DFT results

## MoTa2Ti [P4/mmm]
PET-OMat-S (machine-learned potential) results
θ_D^el: 233.3 K

## CuGeP2 [Fdd2]
r2SCAN meta-GGA results
electronic DOS in a window of about ±0.4 eV centered on the Fermi energy: 0.438 states/eV per atom

## TaHf8 [I4/mmm]
MACE-MPA-0 (machine-learned potential) results
frequency of the lowest Γ-point optical mode (negative values denote imaginary frequencies): 50.48 1/cm

## Au2CaGeS2Se2 [P2_12_12]
r2SCAN meta-GGA results
effective mass of electrons: 0.37 m₀

## PtMn3 [Pm-3n], 120-degree spin ordering
GGA-PBEsol results
net magnetization: 0.00 μ_B/atom

## Fe2RuCr [P4/mmm]
GGA-PBEsol results
remark: doubtful
electronic DOS in a window of about ±0.2 eV centered on the Fermi energy: 1.141 states/eV per atom
⟨v_F⟩: 3.434 10⁵ m/s
spin polarization near the Fermi level: -32.90 %
maximum local spin moment: 1.300 μB
magnetocrystalline anisotropy energy (positive for an easy axis): -0.019 meV/atom
E_MCA/V (easy axis positive): -0.274 MJ/m³

## AgCuSbO3 [Pc]
SevenNet-0+D3(BJ) (machine-learned potential) results
E_form: -0.81 eV/atom

## Al4Fe3Mn2 [P-3m1], under 4 GPa pressure
PBEsol+DMFT results
calculated E_g: 0.00 eV

## CdMgSn2Pb2S6 [C2]
GGA-PBEsol results
E_form: -0.64 eV/atom

## Sn2GaAlCa2H2 [P3m1]
MACE-MPA-0 (machine-learned potential) results
C44: 29.34 GPa
Poisson's ratio from the Hill-averaged bulk and shear moduli: 0.254
aggregate compressional wave velocity V_P: 4.250 km/s
aggregate shear-wave velocity V_S: 2.442 km/s
θ_D^el: 295.5 K

## CuAlTe2 [Ama2]
GGA-PBEsol results
cell volume per atom: 27.0 Å³ per atom

## AlIn4N3As2 [Cm], under uniaxial strain of +2% in the [010] direction
GGA-PBEsol results
electronic DOS in a window of about ±0.2 eV centered on the Fermi energy: 0.072 states/eV per atom
strain energy: 1.989 meV/atom
uniaxial stress (tension positive): 1.817 GPa